Calculated properties

- Li2TbGa (Fm-3m), temperature: 300, doping: 20: a constant relaxation time in r2SCAN with spin-orbit coupling thermopower at 300 K for electron doping of 10²⁰ cm⁻³ within the constant scattering time approximation -17 μV/K, thermopower at 300 K for hole doping of 10²⁰ cm⁻³ within the constant scattering time approximation -19 μV/K
- BaMgIn₃ (I4̄m2): r2SCAN+rVV10 atomic volume 29.0 A^3/atom
- CsScTi₂O₆ (Imm2), temperature: 300: DFT-r2SCAN lattice contribution to the thermal conductivity at 300 K, maximized over direction (Boltzmann equation, r2SCAN functional) 5.62 W m-1 K-1, isotopically pure average lattice thermal conductivity at 300 K (r2SCAN, BTE) 3.52 W m-1 K-1, 4-phonon to total scattering rate ratio for heat-carrying modes (phonon BTE, r2SCAN, 300 K) 9 %, Λ50 at 300 K (phonon BTE, r2SCAN) 5.4 nm
- Na₂PdO₃ (C2/m): DFT-r2SCAN high-frequency dielectric constant ε∞ 5.57, lowest optical phonon frequency at Γ 142 cm⁻¹, highest phonon frequency at Γ with the non-analytical term correction 599 cm⁻¹, ω_min of the polar optical modes 142 cm⁻¹, static birefringence Δn(0) 0.75
- LaCd₂SbO₆ (R3): DFT-r2SCAN atomic volume 13.5 A^3/atom
- NbPdAu (Imm2): DFT-PBEsol theoretical density 13.72 g cm⁻³, DOS at EF 0.50 per eV per atom
- Ti₂O₃(C₂O₄) (P2/m): r2SCAN+rVV10 low-frequency dielectric constant 20.2
- ZrAl3-type MgPd₃: DFT-r2SCAN atomic volume 15.2 A^3/atom
- ordered Zr₀.₅Ti₀.₅O₂ (P2/c): DFT-r2SCAN high-frequency dielectric constant ε∞ 5.66, lowest optical phonon frequency at Γ 141 cm⁻¹, highest phonon frequency at Γ with the non-analytical term correction 829 cm⁻¹, mean polar phonon frequency 231 cm⁻¹, ionic contribution to the static dielectric constant 22.9
- NbSe2I2 (C2/m): r2SCAN+rVV10 calculated Eg^dir 1.24 eV
- BaSi₅ (Imma): r2SCAN+rVV10 largest principal plasma frequency 7.48 eV, ratio of the highest to the intermediate plasma energy ħω_p 3.6
- LiCrS₂ (I4₁/amd): DFT-r2SCAN electron effective mass for density of states calculations 0.91 m_e, lightest principal electron mass 0.20 m_e, heaviest principal electron mass 20.31 m_e, energy separation to the next conduction band at the CBM 0.27 eV, valence-band DOS effective mass 3.28 m_e, hole effective mass in the lightest direction 0.64 m_e